Computed values

With PBEsol+DMFT, we obtain for In2OTi6 (P-3m1) a largest lasting moment of a d shell in the paramagnet of 0.289 μB, a largest instantaneous moment of a d shell of 1.670 μB and a mass enhancement of the quasiparticles of 1.377.